Relaxed structures from a DFT study of an O vacancy holding one H in amorphous In-Hf oxide (In:Hf = 5:1)

They can include metastable forms and reference structures, such as a clean host or a free molecule. Learned potentials proposed many of the starting structures, and made any amorphous part.

A periodic cell (HHf10In50O94, charge +1), relaxed in r2SCAN:
155
Lattice="12.5342 0 0 0 12.5342 0 0 0 12.5342" pbc="T T T"
In 2.215 11.31 0.036
O 11.725 4.93 0.257
In 8.084 7.682 0.257
In 11.459 9.248 0.294
O 3.379 9.348 0.309
O 12.335 11.215 0.263
O 9.144 0.132 0.363
O 10.376 7.338 0.375
Hf 5.23 9.991 0.405
In 8.255 10.868 0.506
In 1.604 5.03 0.582
In 5.408 0.675 0.821
O 0.725 8.355 0.798
O 1.319 0.529 1.091
O 8.213 5.736 1.054
O 4.039 11.656 1.165
O 4.148 2.311 1.307
O 5.842 8.148 1.329
O 10.284 3.046 1.511
O 8.509 9.192 1.731
In 8.803 1.537 1.903
In 4.179 6.941 1.856
O 0.982 3.334 2.003
O 3.291 4.982 2.017
In 11.154 5.92 2.007
O 6.99 0.401 2.056
In 5.231 3.898 2.138
O 0.794 6.166 2.31
Hf 12.459 11.816 2.264
O 10.896 0.484 2.371
In 2.405 1.714 2.492
O 11.55 9.937 2.458
O 1.605 10.508 2.627
In 11.838 2.305 2.678
O 7.38 3.384 2.664
Hf 0.868 8.526 2.771
O 5.666 10.437 2.765
O 5.793 5.823 2.906
Hf 8.033 5.314 2.98
O 2.885 8.08 3.029
In 3.596 11.002 3.194
O 11.421 7.557 3.284
In 6.695 8.668 3.306
O 9.989 4.962 3.505
In 9.86 9.054 3.451
In 1.81 4.825 3.573
O 0.759 0.617 3.652
O 3.59 0.492 3.798
O 8.267 7.321 3.819
In 6.909 11.968 3.922
O 8.488 1.025 3.981
O 8.245 10.218 4.209
O 2.457 2.993 4.311
O 5.114 3.457 4.371
O 11.554 2.293 4.796
In 7.183 2.749 4.817
O 5.364 7.864 4.878
O 0.919 8.533 4.92
O 5.965 1.019 5.012
O 7.324 5.021 4.998
In 5.184 5.538 5.048
O 3.012 5.909 5.131
O 11.253 11.799 5.116
O 0.241 5.061 5.212
In 3.041 8.119 5.163
O 3.613 10.241 5.179
Hf 3.989 1.908 5.252
In 11.879 7.135 5.314
In 9.825 0.928 5.492
In 10.738 4.134 5.475
O 10.429 8.89 5.522
Hf 0.176 0.634 5.588
O 9.02 2.927 5.891
O 6.493 10.995 5.938
In 8.197 6.626 5.968
O 2.023 1.117 6.2
O 10.241 6.126 6.167
In 8.543 10.194 6.33
In 11.792 10.151 6.443
In 1.92 4.569 6.513
In 5.569 9.231 6.556
In 2.948 11.594 6.573
O 0.844 11.448 6.767
O 3.584 3.282 6.88
O 7.543 8.334 6.948
O 8.516 12.45 6.855
O 4.295 0.624 6.978
H 0.032 7.287 7.029
In 6.379 0.325 7.093
O 11.325 0.988 7.207
O 6.665 2.544 7.153
O 5.331 5.521 7.157
O 3.698 8.4 7.217
O 10.622 3.916 7.706
O 10.055 10.413 7.783
In 8.474 3.366 7.99
O 8.208 5.7 7.998
In 2.465 1.821 8.14
O 1.029 3.393 8.072
O 2.061 5.871 8.167
In 5.289 3.668 8.3
In 10.312 5.862 8.318
In 4.016 6.58 8.361
O 12.358 9.473 8.446
O 5.743 10.12 8.486
In 9.801 12.441 8.545
In 11.719 2.422 8.737
In 0.802 7.657 8.673
O 2.973 11.401 8.676
In 7.553 7.477 9.139
O 6.295 0.119 9.236
O 9.53 1.899 9.262
O 12.125 6.042 9.308
In 3.87 9.552 9.331
In 0.85 11.307 9.259
O 0.888 0.969 9.404
O 4.024 2.216 9.448
O 8.272 9.448 9.468
O 9.84 7.452 9.604
O 5.394 7.627 9.582
O 7.113 3.474 9.726
O 2.611 7.929 9.701
Hf 10.377 9.459 9.721
In 1.286 4.691 9.844
O 11.308 11.536 9.842
O 4.328 4.898 9.874
In 4.373 0.175 10.082
Hf 6.87 10.72 10.149
O 8.521 12.038 10.262
O 12.219 3.432 10.526
In 7.635 1.464 10.563
O 11.863 8.406 10.831
O 9.876 4.943 10.91
O 1.704 10.223 10.86
O 4.78 10.625 10.881
O 7.3 6.546 11.111
Hf 11.327 6.413 11.244
In 5.158 6.306 11.259
O 2.851 0.485 11.433
In 4.308 3.192 11.409
O 0.96 6.184 11.426
O 5.664 1.576 11.497
In 1.124 1.664 11.526
O 2.215 3.561 11.586
In 7.747 4.548 11.608
In 2.019 8.162 11.719
O 9.886 10.086 11.711
In 10.758 12.197 11.749
O 7.021 9.322 11.853
O 11.626 1.514 11.99
O 8.629 2.697 12.04
Hf 10.649 3.307 12.025
O 6.468 11.63 12.274
O 3.478 6.643 12.407
O 5.671 4.493 12.454

A periodic cell (HHf10In50O94, charge +1), relaxed in HSE06:
155
Lattice="12.5342 0 0 0 12.5342 0 0 0 12.5342" pbc="T T T"
In 2.252 11.317 0.029
O 11.717 4.912 0.281
In 8.07 7.676 0.277
In 11.485 9.233 0.286
O 3.372 9.388 0.322
O 12.335 11.197 0.265
O 9.173 0.084 0.38
O 10.389 7.333 0.381
Hf 5.236 9.998 0.416
In 8.277 10.831 0.464
In 1.549 4.973 0.603
In 5.437 0.68 0.816
O 0.736 8.325 0.795
O 1.351 0.484 1.1
O 8.191 5.745 1.06
O 4.068 11.67 1.172
O 4.17 2.296 1.327
O 5.845 8.178 1.374
O 10.274 2.988 1.514
O 8.53 9.191 1.723
In 4.191 6.931 1.841
In 8.851 1.46 1.93
O 0.973 3.295 1.995
O 3.269 4.981 1.977
In 11.155 5.936 2.018
O 6.995 0.435 2.07
In 5.219 3.893 2.143
O 0.776 6.123 2.326
Hf 12.489 11.796 2.255
O 10.919 0.458 2.37
In 2.414 1.698 2.481
O 11.569 9.923 2.455
In 11.84 2.281 2.685
O 7.354 3.408 2.689
O 1.618 10.49 2.66
Hf 0.885 8.515 2.776
O 5.673 10.461 2.804
O 5.761 5.811 2.904
Hf 8.016 5.321 2.986
O 2.9 8.047 3.016
In 3.604 11.014 3.204
O 11.425 7.561 3.294
In 6.697 8.69 3.324
O 9.981 4.968 3.487
In 9.873 9.064 3.451
In 1.831 4.821 3.58
O 0.744 0.613 3.653
O 3.576 0.486 3.807
O 8.259 7.336 3.82
In 6.912 11.979 3.922
O 8.495 1.017 3.997
O 8.254 10.221 4.212
O 2.473 2.981 4.264
O 5.113 3.461 4.386
O 11.532 2.304 4.79
In 7.174 2.753 4.803
O 5.375 7.873 4.885
O 0.969 8.453 4.898
O 5.969 1.024 5.009
O 7.316 5.051 5.004
In 5.183 5.532 5.052
O 3.021 5.896 5.13
In 3.074 8.114 5.146
Hf 3.975 1.911 5.247
O 0.252 5.063 5.235
O 3.606 10.243 5.181
O 11.198 11.833 5.164
In 11.898 7.147 5.319
In 9.807 0.954 5.526
In 10.73 4.147 5.457
O 10.466 8.911 5.515
Hf 0.16 0.636 5.584
O 9.003 2.951 5.882
O 6.5 10.996 5.947
In 8.208 6.646 5.957
O 10.249 6.139 6.145
O 2.002 1.13 6.209
In 8.535 10.216 6.324
In 1.913 4.607 6.543
In 11.752 10.192 6.479
In 5.582 9.23 6.562
In 2.93 11.595 6.563
O 0.84 11.441 6.693
O 3.551 3.286 6.871
O 7.559 8.348 6.934
O 8.506 12.464 6.872
O 4.281 0.612 6.956
In 6.365 0.335 7.081
H 12.53 7.323 7.067
O 11.324 1.012 7.221
O 6.655 2.549 7.156
O 5.296 5.502 7.153
O 3.722 8.39 7.206
O 10.607 3.939 7.693
O 10.027 10.423 7.794
In 8.459 3.391 7.976
O 8.225 5.719 7.982
In 2.443 1.837 8.13
O 1.026 3.415 8.094
O 2.054 5.894 8.194
In 5.27 3.663 8.283
In 10.331 5.889 8.284
In 4.013 6.585 8.352
O 12.363 9.51 8.459
O 5.741 10.102 8.492
In 9.786 12.452 8.559
In 11.7 2.452 8.722
In 0.781 7.682 8.718
O 2.95 11.377 8.661
In 7.57 7.475 9.14
O 6.269 0.111 9.218
O 9.507 1.911 9.225
O 12.121 6.046 9.323
In 3.875 9.556 9.317
In 0.85 11.31 9.3
O 0.889 0.965 9.39
O 4.01 2.207 9.428
O 8.265 9.445 9.492
O 9.839 7.458 9.565
O 5.416 7.59 9.554
O 7.108 3.483 9.712
O 2.603 7.962 9.707
Hf 10.371 9.459 9.726
O 11.291 11.552 9.848
In 1.271 4.695 9.856
O 4.332 4.883 9.861
In 4.364 0.178 10.071
Hf 6.858 10.723 10.15
O 8.489 12.059 10.257
In 7.616 1.484 10.526
O 12.199 3.429 10.518
O 11.855 8.387 10.822
O 1.686 10.231 10.885
O 4.778 10.626 10.876
O 9.877 4.947 10.952
O 7.314 6.543 11.114
In 5.185 6.282 11.224
Hf 11.329 6.394 11.262
O 2.837 0.478 11.406
In 4.311 3.193 11.384
O 5.649 1.564 11.482
In 1.128 1.662 11.489
O 0.977 6.158 11.451
O 2.214 3.543 11.576
In 7.753 4.544 11.608
In 2.058 8.159 11.741
O 9.909 10.076 11.706
In 10.786 12.192 11.768
O 7.018 9.313 11.861
O 11.654 1.508 11.988
O 8.634 2.691 11.996
Hf 10.643 3.289 12.037
O 6.479 11.615 12.291
O 5.675 4.475 12.428
O 3.561 6.707 12.381
